First-principles data

We ran HSE on the point defect N_O in γ-LiBO₂ and found that its (2+/+) thermodynamic transition level above the valence band edge is 1.33 eV, its (2+/+) thermodynamic transition level below the conduction band edge is 7.88 eV, its (+/0) thermodynamic transition level above the valence band edge is 1.73 eV, its (+/0) thermodynamic transition level below the conduction band edge is 7.48 eV, its (0/-) thermodynamic transition level above the valence band edge is 3.39 eV and its (0/-) thermodynamic transition level below the conduction band edge is 5.82 eV.

We ran HSE on interstitial H in SrSnSi3O9 (space group P-6c2) and found that its (+/-) thermodynamic transition level above the valence band edge is 4.35 eV and its (+/-) thermodynamic transition level below the conduction band edge is 1.38 eV.

When the point defect La_Ba in monoclinic BaAgScSe₃ (space group P2₁/m) is calculated with r²SCAN+rVV10 with HSE06 band edges, the (+/0) thermodynamic transition level above the valence band edge is 1.39 eV and the (+/0) thermodynamic transition level below the conduction band edge is 0.03 eV.

We ran r²SCAN on the (001) orthorhombic ScNbCo₂Bi₂ surface (space group Pmn2₁) (outermost layer a half-occupied layer of Co, subsurface ScBi) and found that its work function is 3.59 eV.

When the (110) tetragonal Cr₅Ge₃ surface (space group I4/mcm) (outermost layer a half-occupied layer of Ge, subsurface Cr₂Ge) is calculated with r²SCAN, the outward displacement of the outermost Ge atoms relative to the slab centre is 0.09 Å.

We ran r²SCAN on a dilute Si impurity in tetragonal SnGe₃ (space group P-4m2) (remark: it replaces Sn) and found that its solution energy E_sol at solute saturation is -0.04 eV and its ΔV is -16.1 Å³ per solute atom.

We ran r²SCAN on the neutral point defect V_As in luzonite-type Ga₃AlAs₄ (As-rich) and found that its defect formation energy is 4.05 eV.

We ran r²SCAN on the (10-12) hexagonal YZnAl surface (space group P6₃/mmc) (outermost layer ZnAl, subsurface 2 Y) and found that its surface energy is 1.11 J/m².

When tetragonal LaCuSb₂ (space group P4/nmm) is calculated with r²SCAN+rVV10, the V/N is 24.7 A^3/atom.

We ran r²SCAN+U on the (100) surface of Ti15TaO32 (space group P-4m2) (ending in Ti4O8 over Ti4O8 and Ti4O8) and found that its work function is 4.15 eV.

When the point defect P_In in orthorhombic In₄As₃P (space group Pmm2) (1a site at (0, 0, 0)) is calculated with DD-RSH-CAM, the (2+/+) thermodynamic transition level above the valence band edge is 0.69 eV, the (2+/+) thermodynamic transition level below the conduction band edge is 0.02 eV, the (+/0) thermodynamic transition level above the valence band edge is 0.70 eV and the (+/0) thermodynamic transition level below the conduction band edge is 0.00 eV.

When the (N_O–F_O) defect complex in alpha-Al₂O₃ is calculated with HSE, the metastable (-/2-) thermodynamic transition level above the valence band edge is 7.24 eV and the metastable (-/2-) thermodynamic transition level below the conduction band edge is 0.87 eV.

We ran HSE on the (110) surface of HfW2O8 (space group P213) (ending in O (out of Hf2W2O5) over O, W, O, O, 2 O, O, Hf2W2O4 (out of Hf2W2O5) and O, from the bulk band edges) and found that its valence band maximum below the vacuum level is 9.99 eV.

We ran r²SCAN with HSE06 band edges on the point defect V_Si in tetragonal Mg₂SnSiP₄ (space group I-4) (at the allowed chemical potentials that minimize its formation energy) and found that its charge-state -2 formation energy (EF at the VB maximum) is 5.74 eV and its charge-state -3 formation energy (EF at the VB maximum) is 8.71 eV.

When the point defect V_S in tetragonal Mg₂CdZnS₄ (space group I-42m) is calculated with r²SCAN with HSE06 band edges, the PL band width W(300 K) for electron capture by the +1 state is 0.55 eV.

When the (011) orthorhombic Tm₃Fe₄Ge₄ surface (space group Immm) (outermost layer Tm, subsurface Fe) is calculated with r²SCAN, the outward displacement of the outermost Tm atoms relative to the slab centre is -0.01 Å.

When the (V_Ga–In_Ga) defect complex in GaN is calculated with HSE (remark: In_Ga–v_Ga(+1) can rearrange into a lower defect; In_Ga–v_Ga can rearrange into a lower defect), the binding energy Eb (> 0 is attractive) for p-type limit, EF = Ev is -0.03 eV.

We ran r²SCAN+rVV10 on the (110) tetragonal AgHg₂InSe₄ surface (space group I-42m) (outermost layer a half-occupied layer of Hg₂Se₂, subsurface AgInSe₂) and found that its direction-averaged surface stress (tensile positive) is 0.4 N/m.

We ran r²SCAN+rVV10 with HSE06 band edges on the point defect V_O in α-Bi₂O₂(SeO₃) (space group Aem2) (4a site at (0, 0, 0.25)) (remark: further charges may be stable) and found that its zero-phonon line energy E_ZPL for capture of a hole by the defect with charge 0 is 2.29 eV, its lattice reorganization energy λ (h⁺ capture, initial q = 0) is 0.97 eV, its average phonon energy for hole capture in charge state 0 is 36 meV, its crossing-point barrier for nonradiative multiphonon hole capture by the center in charge state 0 is 0.45 eV, its emission peak energy for radiative hole capture in charge state 0 is 1.32 eV and its luminescence band width at room temperature for capture of a hole by the defect with charge 0 is 0.57 eV.

When the (V_B–As_B) defect complex in cubic BAs (space group F-43m) is calculated with HSE, the spin magnetic moment in the +1 charge state is 2 μ_B, the spin magnetic moment in the 0 charge state is 1 μ_B and the spin magnetic moment in the -1 charge state is 0 μ_B.

We ran r²SCAN with HSE06 band edges on the point defect V_Ca in orthorhombic Ca₃InP₃ (space group Pnma) (4c (0.27, 0.25, 0.29)) (remark: further charges may be stable) and found that its (2+/-) thermodynamic transition level above the valence band edge is 0.19 eV, its (2+/-) thermodynamic transition level below the conduction band edge is 1.48 eV, its (-/2-) thermodynamic transition level above the valence band edge is 0.47 eV and its (-/2-) thermodynamic transition level below the conduction band edge is 1.21 eV.

When the point defect Mg_Cu in tetragonal Cu₂InAlTe₄ (space group I-42m) (at the allowed chemical potentials that minimize its formation energy) is calculated with r²SCAN+rVV10 with HSE06 band edges (remark: further charges may be stable), the defect formation energy E^f for a mid-gap Fermi level is 0.50 eV.

When S vacancy in AgAlS2 (space group P3m1) (site 1c at 2/3 1/3 0.26, in the growth that favours it most) is calculated with r²SCAN with HSE06 band edges (remark: further charges may be stable; The perfect crystal gains by a distortion that a defect or a carrier set off in another calculation, so it is probably unstable at 0 K, and these numbers are for the undistorted form), the defect formation energy E^f for a mid-gap Fermi level is 1.58 eV.

When the point defect Oᵢ in orthorhombic Au₂O₃ (space group Fdd2) is calculated with r²SCAN with HSE06 band edges, the (+/0) thermodynamic transition level above the valence band edge is 0.37 eV and the (+/0) thermodynamic transition level below the conduction band edge is 2.14 eV.